First-principles data

Q: What does r2SCAN give for Np3Ni20B6 (Fm-3m)?
A: The density is 10.44 g cm⁻³, the formation energy ΔE_cp relative to the most competing phases is 33 meV/atom, the atomisation energy per atom is 5.23 eV per atom and the density of states at the Fermi level is 0.54 per eV per atom.

Task: estimate the r2SCAN result for RbGa₃ (I4̄m2).
Answer: density 4.95 g cm⁻³, formation energy ΔE_cp relative to the most competing phases -49 meV/atom and atomisation energy per atom 2.54 eV per atom

Q: What does r²SCAN+rVV10 give for HfTc₂Sb (Fm3̄m)?
A: The density is 12.39 g cm⁻³, the atomisation energy per atom is 6.08 eV per atom and the density of states at the Fermi level is 0.57 per eV per atom.

Task: estimate the r2SCAN result for Au₃Sb (Pm3̄m).
Answer: density 15.21 g cm⁻³, atomisation energy per atom 3.08 eV per atom and density of states at the Fermi level 0.308 per eV per atom

Task: estimate the BEEF-vdW result for MnSbO₂(OH) (Cc).
Answer: density 4.29 g cm⁻³

Task: estimate the r²SCAN+rVV10 result for Pr2O2Te (I4/mmm).
Answer: density 6.78 g cm⁻³ and formation energy ΔE_cp relative to the most competing phases -185 meV/atom

Task: estimate the r²SCAN+rVV10 result for CuC₄N₃ (R3̄c).
Answer: density 2.89 g cm⁻³, formation energy ΔE_cp relative to the most competing phases 570 meV/atom and atomisation energy per atom 5.62 eV per atom

Q: What does PBE give for YIrSi (Pnma)?
A: The density is 9.47 g cm⁻³, the formation energy ΔE_cp relative to the most competing phases is -45 meV/atom, the atomisation energy per atom is 6.43 eV per atom and the density of states at the Fermi level is 0.38 per eV per atom.